the reaction Ru(Me-amd)2(CO)2* → Ru(CH3NC(CH3)NCH2)(Me-amd)(CO)2* + H* on Ru(0001) precovered with 5.7 NH per nm², 1.59 nm² cell, Me-amd: N,N'-dimethylacetamidinate
functional: r2SCAN+rVV10//rev-vdW-DF2
remark: the same calculation in rev-vdW-DF2 missed its lab check on clean surfaces' barriers
activation barrier relative to the adsorbed reactant: 0.45 eV
transition-state level on the energy profile, with the gas-phase reactant as zero: -3.66 eV

dissociation of adsorbed NH3 into adsorbed NH2 and H on the Rh(111) surface precovered with 1.9 MeCp ligands per nm², A = 1.57 nm²
functional: optB88-vdW//rev-vdW-DF2
remark: the same calculation in rev-vdW-DF2 missed its lab check on clean surfaces' barriers
activation barrier relative to the adsorbed reactant: 1.32 eV
transition-state energy relative to the separately adsorbed products: 1.19 eV
transition-state level on the energy profile, with the gas-phase reactant as zero: 0.43 eV